Calculated properties

DFT-r2SCAN run on Ti→P substitution at the coincident-site-lattice interface of C54 TiSi2(001) and body-centered cubic Ta(110), substituting on the most compressed Ti site, one solute atom per 1.18 nm², matched at 6:15 surface cells, rotated by 10.7°, Ta strained by 1.6% and 0.2%, with a the shortest axis and c the longest (remark: not checked against measurements; an idealized interface, with no sites tried inside the Ta) finished: impurity segregation energy with respect to a substitutional lattice site in bulk TiSi2 (negative if bound) = -1.37 eV
RPBE+D4 run on Ni replacing Ti at the bilayer graphene/C54 TiSi2(001) coincidence interface, one solute atom per 0.59 nm² of interface, 1:4 surface-cell coincidence, in-plane rotation of 0.1°, in-plane strains of -2.8% and -3.4% in the graphene, a the shortest and c the longest lattice vector (remark: not checked against measurements; an idealized interface, with no sites tried inside the graphene; its dispersion energy is unsure; its electronic state is unsure) finished: energy change on moving the solute from a substitutional site in bulk TiSi2 to the most stable segregation site = -1.10 eV
DFT-r2SCAN run on Mn replacing Ti at the (131) twin boundary in C54-phase TiSi2, Ti-site substitution at a distance of 1.0 Å from the boundary plane, 0.73 nm² per solute atom, lattice parameters ordered a < b < c (remark: not checked against measurements) finished: impurity segregation energy with respect to a substitutional lattice site in bulk TiSi2 (negative if bound) = -0.30 eV
DFT-r2SCAN run on W substituting for Ti at the coincidence interface of C54 TiSi2(001) with Ta-terminated WC-type TaN(0001), solute coverage of one atom per 1.38 nm², surface unit cells matched 7:19, relative rotation 4.2°, -1.2% and -1.8% strain on TaN, a < b < c setting (remark: not checked against measurements; an idealized interface, with no sites tried inside the TaN; the host has moments that may be an artifact) finished: energy change on moving the solute from a substitutional site in bulk TiSi2 to the most stable segregation site = -0.09 eV